First-principles data

Calculations on tetragonal Cd2SCl2 (space group I-4m2, No. 119) with r2SCAN+D4 yield a net magnetic moment of 0.0 μB per atom. With DFT-r2SCAN, we obtain for hexagonal In2CoHf6 (space group P-62m, No. 189) a net magnetic moment of 0.0 μB per atom. With DFT-r2SCAN, we obtain for tetragonal V2H (space group P4_2/nnm, No. 134) a net magnetic moment of 0.0 μB per atom. Calculations on tetragonal BiHgThN (space group P4/nmm, No. 129) with DFT (LDA) yield a net magnetic moment of 0.0 μB per atom. Calculations on rhombohedral ScOF (space group R-3m, No. 166) with DFT-r2SCAN yield a net magnetic moment of 0.0 μB per atom. Calculations on Cu3Au-type Pt3Ti with DFT-r2SCAN yield a net magnetic moment of 0.0 μB per atom. Calculations on tetragonal Y2O2IBr (space group P4mm, No. 99) with r2SCAN+rVV10 yield a net magnetic moment of 0.0 μB per atom. With r2SCAN+rVV10, we obtain for tetragonal Bi2Ni2HfMg (space group P-4m2, No. 115) a net magnetic moment of 0.0 μB per atom. Calculations on tetragonal YSbTe2 (space group P4/mmm, No. 123) with r2SCAN+D4 yield a net magnetic moment of 0.0 μB per atom. Calculations on tetragonal Pb2CdPd5Mg2 (space group P4mm, No. 99) with DFT-r2SCAN yield a net magnetic moment of 0.0 μB per atom. With DFT-r2SCAN, we obtain for rhombohedral ThNaS2 (space group R-3m, No. 166) a net magnetic moment of 0.0 μB per atom. Calculations on orthorhombic Pb2Sr (space group Imma, No. 74) with DFT-r2SCAN yield a net magnetic moment of 0.0 μB per atom. With r2SCAN+rVV10, we obtain for TlReO4 (space group I41/a) a net magnetic moment of 0.0 μB per atom. Calculations on Bi2HgO4 (space group C2/m) with r2SCAN+D4 yield a net magnetic moment of 0.0 μB per atom. With r2SCAN+rVV10, we obtain for LiMgI (space group Cmcm) a net magnetic moment of 0.0 μB per atom. Calculations on monoclinic Cs2S2O3·H2O (space group C2/m, No. 12) with r2SCAN+rVV10 yield a net magnetic moment of 0.0 μB per atom. With PBE+D3, we obtain for SbSeI (space group Pnma) a net magnetic moment of 0.0 μB per atom. Calculations on trigonal NbGa3Ba3Si2O14 (space group P321, No. 150) with DFT-r2SCAN yield a net magnetic moment of 0.0 μB per atom. With DFT-r2SCAN, we obtain for tetragonal ordered ZnTe0.25S0.75 (space group I-42m, No. 121) a net magnetic moment of 0.0 μB per atom. Calculations on spinel Al2ZnSe4 with DFT-HSE06 yield a net magnetic moment of 0.0 μB per atom. With DFT-r2SCAN, we obtain for cubic Ni2Si (space group Fm-3m, No. 225) a net magnetic moment of 0.0 μB per atom. Calculations on rhombohedral Sn2SeBr2 (space group R-3m, No. 166) with r2SCAN+rVV10 yield a net magnetic moment of 0.0 μB per atom. With DFT-PBEsol, we obtain for tetragonal Zn2BaLi6 (space group P4/mmm, No. 123) a net magnetic moment of 0.0 μB per atom. With DFT-r2SCAN, we obtain for trigonal Ga2MgGe2O8 (space group P-3, No. 147) a net magnetic moment of 0.0 μB per atom.